SrCaCdAsSb [Cmc21]; LDA (remark: doubtful: it includes the strain energy of another functional's geometry); ΔH_f: -0.9 eV/atom